Q: What does GGA-PBE give for a (11-20) slab of GaAlNP (space group R3m) (film thickness 5.3 Å)?
A: The surface energy is 0.73 J/m².

Task: estimate the SevenNet-0 (machine-learned potential) result for a (100) slab of PtNiGe2 (space group Pmn2_1) (film thickness 3.6 Å).
Answer: surface energy 0.84 J/m²

Q: What does SCAN give for a (010) slab of In2AlPAs2 (space group Imm2) (film thickness 6.2 Å) (remark: doubtful: it includes the strain energy of another functional's geometry)?
A: The surface energy is 0.68 J/m².

Q: What does PW91 give for a (111) slab of HfRh3 (space group Pm-3m) (film thickness 9.1 Å) (remark: doubtful: it includes the strain energy of another functional's geometry)?
A: The surface energy is 2.07 J/m².

Task: estimate the r2SCAN+D3(BJ) result for a (010) slab of In2AlP3 (space group Cc) (film thickness 7.0 Å) (remark: doubtful: it includes the strain energy of another functional's geometry).
Answer: surface energy 0.83 J/m²

Task: estimate the GGA-PBE result for a (010) slab of FeCoNi (space group Imm2) (film thickness 3.5 Å) (remark: doubtful: it includes the strain energy of another functional's geometry).
Answer: surface energy 2.80 J/m²

Task: estimate the CHGNet 0.3.0 (machine-learned potential) result for a (10-10) slab of Mg4PBr5 (space group P-62m) (film thickness 6.8 Å).
Answer: surface energy 0.07 J/m²

Q: What does RPBE give for a (11-20) slab of InGaAsSb (space group R3m) (film thickness 4.3 Å) (remark: doubtful: it includes the strain energy of another functional's geometry)?
A: The surface energy is 0.17 J/m².

Task: estimate the DFT-LDA result for the (111) surface of L12 ZrIr3 (space group Pm-3m) (6.9 Å film).
Answer: surface energy 3.15 J/m²

Q: What does PET-OMat-S (machine-learned potential) give for a (100) slab of NiAgCu2 (space group I-4m2) (film thickness 5.5 Å)?
A: The surface energy is 1.46 J/m².

Q: What does DFT-LDA give for the (10-10) surface of PdTe2 (space group P-3m1) (10.5 Å film) (remark: doubtful: it includes the strain energy of another functional's geometry)?
A: The surface energy is 0.76 J/m².

Q: What does MACE-MPA-0 (machine-learned potential) give for a (100) slab of InAl2AsSb2 (space group I-4m2) (film thickness 8.6 Å)?
A: The surface energy is 0.45 J/m².

Q: What does RPBE give for a (010) slab of Ni2GeSi (space group Pmc2_1) (film thickness 17.2 Å) (remark: doubtful: it includes the strain energy of another functional's geometry)?
A: The surface energy is 1.84 J/m².

Task: estimate the GGA-PBE result for a (10-10) slab of zinc telluride (space group P6_422) (film thickness 9.9 Å) (remark: doubtful: it includes the strain energy of another functional's geometry).
Answer: surface energy 0.32 J/m²
As measured, ZnTe (F-43m) has a surface energy of 0.56 J/m² ((110) face, fracture energy, fracture experiments).

Task: estimate the r2SCAN+D3(BJ)-ATM result for the (010) surface of Mg3Cd2O5 (space group Immm) (8.9 Å film).
Answer: surface energy 0.98 J/m²

Q: What does GGA-PBEsol give for a (001) slab of fcc lanthanum metal (film thickness 10.3 Å)?
A: The surface energy is 0.86 J/m².

Q: What does DFT-LDA give for the (101) surface of CuO (space group P42/mmc) (10.2 Å film) (remark: doubtful: it includes the strain energy of another functional's geometry)?
A: The surface energy is 0.98 J/m².

Task: estimate the GGA-PBEsol result for a (010) slab of ZrPtGe2 (space group Pmn2_1) (film thickness 6.2 Å).
Answer: surface energy 1.31 J/m²

Task: estimate the MACE-MPA-0 (machine-learned potential) result for a (111) slab of L12 TaIr3 (film thickness 4.5 Å).
Answer: surface energy 2.55 J/m²

Task: estimate the GGA-PBEsol result for the (001) surface of rock-salt HfN (space group Fm-3m) (11.2 Å film).
Answer: surface energy 1.72 J/m²

Q: What does SCAN give for the (010) surface of Sr3As4 (space group Fdd2) (8.9 Å film) (remark: doubtful: it includes the strain energy of another functional's geometry)?
A: The surface energy is 0.56 J/m².

Task: estimate the MACE-MPA-0 (machine-learned potential) result for a (11-20) slab of LiInAsCl (space group R3m) (film thickness 8.4 Å).
Answer: surface energy 0.39 J/m²

Task: estimate the MACE-MPA-0 (machine-learned potential) result for the (101) surface of BeTa2 (space group I4/mcm) (5.6 Å film).
Answer: surface energy 2.45 J/m²

Q: What does MACE-MPA-0 (machine-learned potential) give for the (110) surface of Li3Sb (space group Fm-3m) (9.2 Å film)?
A: The surface energy is 0.55 J/m².